1. PbBaSeTe in R3m: PET-MAD-S 1.6 (machine-learned potential) (remark: without LO-TO splitting) highest phonon wavenumber at q = 0 (without LO–TO splitting) 123 1/cm
2. Al4Fe5Ge in P4/mmm: r2SCAN (remark: doubtful; without LO-TO splitting) highest phonon wavenumber at q = 0 (without LO–TO splitting) 374 1/cm
3. SiCl2F3I in Cmce: HSE06+D3(BJ) (remark: without LO-TO splitting) highest phonon wavenumber at q = 0 (without LO–TO splitting) 1030 1/cm
4. Mn2PbS6 in P-31m: PBEsol (remark: not the ground state; without LO-TO splitting) highest phonon wavenumber at q = 0 (without LO–TO splitting) 343 1/cm
5. In2Sc2N3F3 in C2: PET-MAD-S 1.6+D3(BJ) (machine-learned potential) (remark: without LO-TO splitting) highest phonon wavenumber at q = 0 (without LO–TO splitting) 675 1/cm
6. PtW2Ta in Fm-3m: BEEF-vdW (remark: without LO-TO splitting) highest phonon wavenumber at q = 0 (without LO–TO splitting) 175 1/cm
7. ordered In0.5Al0.5Sb in R3m, -1% biaxial strain in the (0001) plane: PBEsol (remark: without LO-TO splitting) highest phonon wavenumber at q = 0 (without LO–TO splitting) 310 1/cm
8. Nb8Cr in I4/mmm: PET-OMat-S (machine-learned potential) (remark: without LO-TO splitting) highest phonon wavenumber at q = 0 (without LO–TO splitting) 203 1/cm
9. Au5Fe in C2/m: EAM (force field) (remark: without LO-TO splitting) highest phonon wavenumber at q = 0 (without LO–TO splitting) 181 1/cm
10. YLa6Se8 in Fm-3m: HSE06 (remark: without LO-TO splitting) highest phonon wavenumber at q = 0 (without LO–TO splitting) 186 1/cm
11. hcp Mg in P63/mmc, +3% biaxial strain in the (0001) plane, other dimensions held: PBEsol (remark: without LO-TO splitting) highest phonon wavenumber at q = 0 (without LO–TO splitting) 240 1/cm; vs experiment: unstrained Mg (hcp, P63/mmc): highest zone-centre phonon 7.23 THz (290 K, Γ3+ mode, from force-constant fit to measured phonon data)
12. Nb2CSe2 in R-3m, started as R-3m: optB88-vdW (remark: without LO-TO splitting) highest phonon wavenumber at q = 0 (without LO–TO splitting) 552 1/cm